r²SCAN ΔSCF on r²SCAN+rVV10 geometries run on amorphous SiO2 with 4.1 Si-CH3 groups/nm², C atom (in a molecule with no bond to the surface; bonded to 2 H, C and Si) of intact adsorbed (3-aminopropyl)triethoxysilane, coverage 0.69 per nm² (remark: its lab check passed, but had no case like this; one small patch, and a learned potential made the glass) finished: core-level C 1s binding energy (from the vacuum level of the adsorbate-free surface, calibrated to one measured line) = 288.81 eV
r²SCAN ΔSCF on r²SCAN+rVV10 geometries run on OH-terminated amorphous InGaZnO4 (6.9 OH nm⁻²), C atom (in CH3Ga; bonded to 3 H and Ga) of the adsorbed product of the step O-H* + O-GaMe2* → (O)2GaMe* + CH4 (earlier: GaMe3 binds at O-H and loses Me as CH4), coverage 0.86 per nm² (remark: its lab check passed, but had no case like this; one small patch, and a learned potential made the glass; the surface is metastable, as it has a lower form; the product may have lower forms) finished: core-level C 1s binding energy (from the vacuum level of the adsorbate-free surface, calibrated to one measured line) = 289.13 eV
HSE06 ΔSCF on r²SCAN+rVV10 geometries run on OH-terminated amorphous Al2O3 (7.2 OH nm⁻²), C atom (bonded to 3 H and B; C-B 1.62 Å; one of 2 alike) of intact adsorbed BMe3, coverage 0.90 per nm² (remark: its lab check passed, but had no case like this; one small patch, and a learned potential made the glass; the surface is metastable, as it has a lower form) finished: core-level C 1s binding energy (from the vacuum level of the adsorbate-free surface, calibrated to one measured line) = 288.26 eV
r²SCAN ΔSCF on r²SCAN+rVV10 geometries run on bare C54-TiSi2(001), C atom (bonded to O and 2 C, and to Si of the surface) of intact adsorbed hexafluoroacetylacetone (enol), coverage 0.64 per nm² (remark: its lab check passed, but had no case like this; the thin slab distorts; the surface is metastable, as it has a lower form) finished: core-level C 1s binding energy (from the Fermi level, calibrated to one measured line) = 286.88 eV
r²SCAN ΔSCF on r²SCAN+rVV10 geometries run on hydroxylated monoclinic HfO2(-111), with 2.3 terminal OH and 2.3 bridging OH per nm², C atom (in C6H17HfN2; bonded to 3 H and C; one of 2 alike) of the adsorbed product of the step O-Hf(NEtMe)3* → O-HfH(NEtMe)2* + MeN=CHMe (earlier: Hf(NEtMe)4 binds at O-H and loses NEtMe as HNEtMe), coverage 0.76 per nm² (remark: its lab check passed, but had no case like this; the product may have lower forms) finished: core-level C 1s binding energy (from the vacuum level of the adsorbate-free surface, calibrated to one measured line) = 289.98 eV
RPBE ΔSCF on r²SCAN+rVV10 geometries run on bare Rh(111), C atom (bonded to O and S) of intact adsorbed COS, coverage 1.01 per nm² (remark: its lab check passed, but had no case like this; at best metastable, as a reacted form is lower) finished: core-level C 1s binding energy (from the Fermi level, calibrated to one measured line) = 286.43 eV
r²SCAN ΔSCF on r²SCAN+rVV10 geometries run on uncovered (110) face of tantalum, C atom (bonded to 3 H and O) of intact adsorbed MeOH, coverage 0.81 per nm² (remark: at best metastable, as a reacted form is lower) finished: core-level C 1s binding energy (from the Fermi level, calibrated to one measured line) = 286.52 eV
r²SCAN ΔSCF on r²SCAN+rVV10 geometries run on uncovered (0001) face of cobalt, C atom (in C3H7ClSi; bonded to 2 H, C and Si) of reacted Si(nPr)Cl3 (split into C3H7ClSi (on Co) and 2 × Cl (on Co)), coverage 1.19 per nm² (remark: its lab check passed, but had no case like this; other products may be lower) finished: core-level C 1s binding energy (from the Fermi level, calibrated to one measured line) = 283.87 eV
RPBE ΔSCF on r²SCAN+rVV10 geometries run on uncovered (0001) face of ruthenium, C atom (bonded to O and W, and to 3 Ru of the surface; one of 2 alike) of intact adsorbed W(CO)6, coverage 0.99 per nm² (remark: its lab check passed, but had no case like this; at best metastable, as a reacted form is lower) finished: core-level C 1s binding energy (from the Fermi level, calibrated to one measured line) = 285.07 eV
r²SCAN ΔSCF on r²SCAN+rVV10 geometries run on uncovered (111) face of iridium, C atom (bonded to O, and to Ir of the surface) of intact adsorbed CO, coverage 0.98 per nm² finished: core-level C 1s binding energy (from the Fermi level, calibrated to one measured line) = 286.12 eV
HSE06 ΔSCF on r²SCAN+rVV10 geometries run on gaseous tris(dimethylamido)indium (In(NMe2)3), C atom (bonded to 3 H and N; one of 6 alike), isolated molecule (remark: its lab check passed, but lacked some of these elements) finished: core-level C 1s binding energy (from the vacuum level, calibrated to one measured line) = 290.96 eV, core-level C 1s binding-energy shift (relative to C bonded to 4 H in gaseous CH4) = 0.12 eV
r²SCAN ΔSCF on r²SCAN+rVV10 geometries run on bare, unpassivated (100) TiN, C atom (bonded to H and 2 C; one of 5 alike) of intact adsorbed PhSH, coverage 0.86 per nm² (remark: its lab check passed, but had no case like this) finished: core-level C 1s binding energy (from the Fermi level, calibrated to one measured line) = 285.04 eV
HSE06 ΔSCF on r²SCAN+rVV10 geometries run on gaseous 1-methylcyclopentadiene (MeCpH), C atom (bonded to H and 2 C; C-C 1.35 to 1.50 Å), isolated molecule finished: core-level C 1s binding energy (from the vacuum level, calibrated to one measured line) = 289.79 eV, core-level C 1s binding-energy shift (relative to C bonded to 4 H in gaseous CH4) = -1.05 eV
HSE06 ΔSCF on r²SCAN+rVV10 geometries run on gaseous triethylborane (BEt3), C atom (bonded to 3 H and C; one of 3 alike), isolated molecule finished: core-level C 1s binding energy (from the vacuum level, calibrated to one measured line) = 290.34 eV, core-level C 1s binding-energy shift (relative to C bonded to 4 H in gaseous CH4) = -0.50 eV
HSE06 ΔSCF on r²SCAN+rVV10 geometries run on gaseous methoxo(methyl)bis(methylcyclopentadienyl)hafnium (Hf(MeCp)2Me(OMe)), C atom (bonded to 3 H and Hf), isolated molecule (remark: its lab check passed, but lacked some of these elements) finished: core-level C 1s binding energy (from the vacuum level, calibrated to one measured line) = 288.21 eV, core-level C 1s binding-energy shift (relative to C bonded to 4 H in gaseous CH4) = -2.63 eV
r²SCAN ΔSCF on r²SCAN+rVV10 geometries run on bare, unpassivated (110) RuAl, C atom (bonded to 3 H and N; one of 6 alike) of intact adsorbed ZrCp(NMe2)3, coverage 1.00 per nm² (remark: its lab check passed, but had no case like this) finished: core-level C 1s binding energy (from the Fermi level, calibrated to one measured line) = 285.53 eV
PBEsol ΔSCF on r²SCAN+rVV10 geometries run on AlN(10-10) with one NH2 adsorbed at each top-layer Al site and one H at each top-layer N site, C atom (in C2H7AlN; bonded to 3 H and C) of the adsorbed product of the step N-AlEt2* + NH3 → N-AlEt(NH2)* + C2H6 (earlier: AlEt3 monomer binds at N-H and loses Et as C2H6), coverage 1.08 per nm² (remark: its lab check passed, but had no case like this; the product may have lower forms) finished: core-level C 1s binding energy (from the vacuum level of the adsorbate-free surface, calibrated to one measured line) = 289.13 eV
PBEsol ΔSCF on r²SCAN+rVV10 geometries run on hydroxylated m-ZrO2(-111) at a bridging OH coverage of 4.5 nm⁻², C atom (in C3H9Si; bonded to 3 H and Si; one of 3 alike) of the adsorbed product of the step O-H* + SiMe3(NMe2) → O-SiMe3* + HNMe2, coverage 0.75 per nm² (remark: its lab check passed, but had no case like this; the product may have lower forms) finished: core-level C 1s binding energy (from the vacuum level of the adsorbate-free surface, calibrated to one measured line) = 288.92 eV
RPBE ΔSCF on r²SCAN+rVV10 geometries run on uncovered (110) face of tungsten, C atom (bonded to H and 2 C, and to W of the surface) of intact adsorbed acetylacetone (enol), coverage 0.88 per nm² (remark: its lab check passed, but had no case like this) finished: core-level C 1s binding energy (from the Fermi level, calibrated to one measured line) = 284.11 eV
HSE06 ΔSCF on r²SCAN+rVV10 geometries run on bare GaAs(110), C atom (bonded to 3 H and C) of intact adsorbed EtSH, coverage 0.74 per nm² (remark: its lab check passed, but had no case like this) finished: core-level C 1s binding energy (from the vacuum level of the adsorbate-free surface, calibrated to one measured line) = 290.36 eV
RPBE ΔSCF on r²SCAN+rVV10 geometries run on uncovered (110) face of molybdenum, C atom (bonded to H, 2 C and Ru; one of 4 alike) of intact adsorbed tricarbonyl(1,3-cyclohexadiene)ruthenium, coverage 0.89 per nm² (remark: its lab check passed, but had no case like this; a charge-transfer final state, so the main line may lie higher) finished: core-level C 1s binding energy (from the Fermi level, calibrated to one measured line) = 284.07 eV
RPBE ΔSCF on r²SCAN+rVV10 geometries run on bare NiSi(010), in the setting Pnma, whose b is the shortest axis, C atom (bonded to O and S, and to Si of the surface) of intact adsorbed COS, coverage 0.89 per nm² (remark: its lab check passed, but had no case like this; the thin slab distorts; the surface is metastable, as it has a lower form) finished: core-level C 1s binding energy (from the Fermi level, calibrated to one measured line) = 284.84 eV
r²SCAN ΔSCF on r²SCAN+rVV10 geometries run on gaseous di-sec-butylamine (HNsBu2), C atom (bonded to 3 H and C; the 2nd highest in binding energy of 3 such), isolated molecule finished: core-level C 1s binding energy (from the vacuum level, calibrated to one measured line) = 290.11 eV, core-level C 1s binding-energy shift (relative to C bonded to 4 H in gaseous CH4) = -0.73 eV, initial-state part of the C 1s shift (relative to C bonded to 4 H in gaseous CH4) = -0.08 eV, final-state (screening) part of the C 1s shift (relative to C bonded to 4 H in gaseous CH4) = -0.65 eV
HSE06 ΔSCF on r²SCAN+rVV10 geometries run on gaseous bis(cyclopentadienyl)strontium (SrCp2), C atom (bonded to H, 2 C and Sr; one of 10 alike), isolated molecule (remark: its lab check passed, but lacked some of these elements) finished: core-level C 1s binding energy (from the vacuum level, calibrated to one measured line) = 289.53 eV, core-level C 1s binding-energy shift (relative to C bonded to 4 H in gaseous CH4) = -1.31 eV